According to r²SCAN with semicore states, an O atom (bonded to 1 In and 2 Ga at 1.86 to 2.10 Å) in non-crystalline InGaZnO4 formed by cooling at 3 kelvin per picosecond (quenched, defect-free, sample ID 7) (remark: such values missed their lab check; a learned potential made the glass) has a C_Q (e²qQ/h) of ¹⁷O of 4.78 MHz.